DFT results

1. clean W(110) surface, reaction C2H5S* + H2O → EtSH + OH* at a full inhibitor layer of ethanethiol (bound by EtSH → C2H5S* + ½ H2; 6.1 per nm²), 1.48 nm² cell: r2SCAN+rVV10 H–S separation at the saddle point for the bond that forms 1.56 angstrom, d$_{TS}$(O–H) of the bond cleaved in the reaction 1.26 angstrom, S-W interatomic distance at the TS geometry (min. of 3 bonds broken in the reaction) 2.45 angstrom, longest of the 3 scissile S–W bond lengths in the TS geometry 3.22 angstrom, minimum possible magnitude of the transition state's imaginary frequency 896 1/cm, zero-point energy difference between the transition state and the separated reactants -0.01 eV